First-principles data

Compound; Symmetry; Method; Remark; Result
TeSe₂; P4₃2₁2, #96; PBE; without LO-TO splitting; highest phonon wavenumber at q = 0 (without LO–TO splitting) 193 cm-1
Mg6CdZnO8; P4/mmm; PBEsol; -; V/N 10.0 Å³ per atom
Fe₂CoNi; P4/mmm, #123; EAM (force field); -; V/N 11.5 Å³ per atom
CsCl-type ScRu; -; MACE-MPA-0 (machine-learned potential); without LO-TO splitting; highest phonon wavenumber at q = 0 (without LO–TO splitting) 165 cm-1